We ran r2SCAN on HSE06 geometries on the (v_{C} + O_{C}) complex in cubic diamond (C) (charge -1, spin 3/2, about Cs symmetry, nucleus: C with 4 C at 1.54 to 1.56 Å, 4.71 Å from the atom with the most spin, mean of 2 alike) (remark: the ground state is unsure; in a test radical the isotropic part was over 25% off the all-electron value) and found that its isotropic HFCC for ¹³C is 10.6 MHz and its dipolar ¹³C hyperfine coupling constant T (A∥ = a_iso + 2T) is 1.33 MHz.
When the (v_{Si} + N_{C}) complex in 4H-SiC (P63mc) (4H polytype, charge -2, spin 1/2, on the hexagonal site of C and the quasi-cubic site of Si, about C1 symmetry, nucleus: C with 3 Si at 1.83 to 1.84 Å, with the most spin) is calculated with r2SCAN on HSE06 geometries (remark: in a test radical the isotropic part was over 25% off the all-electron value), the isotropic HFCC for ¹³C is 160 MHz and the dipolar ¹³C hyperfine coupling constant T (A∥ = a_iso + 2T) is 59.3 MHz.